an O vacancy with added N near the interface of amorphous Al2O3 on amorphous InGaZn4O7 (2.2 Å into the amorphous InGaZn4O7 from interface 1) was studied in TASK (remark: one site in one model; the same calculation in HSE06 missed its lab check), where its (0/-1) charge transition level above the VBM of amorphous InGaZn4O7 equals 1.10 eV. Within DFT-HSE06, oxygen interstitial near the heterointerface of an amorphous HfO2 film on amorphous InGaZn4O7 (2.8 Å into the amorphous InGaZn4O7 from interface 1, bonded to 1 In + 1 O + 1 Zn at charge +1, bonded to 1 Ga + 3 Zn at charge -2) (remark: one site in one model; the glass itself may hold the carrier; this method missed its lab check) is found to have a (+1/0) charge transition level above the VBM of amorphous InGaZn4O7 of 0.83 eV, a (+1/0) charge transition level below the CBM of amorphous InGaZn4O7 of 1.65 eV, a (+1/0) charge transition level above the VBM of amorphous HfO2 of 0.52 eV and a (+1/0) charge transition level below the CBM of amorphous HfO2 of 5.03 eV.